Formula & Symmetry & System & Functional & Result \\
\hline
Cu3Ag & I4/mmm & - & HSE12 & D(E) averaged from about 0.2 eV below to about 0.2 eV above E$_F$ 0.218 states/eV per atom; Fermi-surface average of v$_F$ 14.66 10⁵ m/s \\
NbNi$_2$ & Immm & (001) plane strained biaxially by +1.2% & r²SCAN+rVV10 & average volume per atom 12.9 Å^3/atom \\
Pd$_2$AuSbSn & P3m1 & - & DFT (PBEsol) & average volume per atom 19.4 Å^3/atom \\
orthorhombic LaTaO$_4$ & - & +3% (100) biaxial strain, out-of-plane dimension fixed & r2SCAN meta-GGA & computed band gap E$_g$ 3.97 eV \\